{"compound": "tetragonal La2SiO2", "space_group": "#139", "method": "MACE-MPA-0 (machine-learned potential)", "remark": "without LO-TO splitting", "maximum zone-center phonon frequency (no LO-TO splitting) [cm^-1]": 449}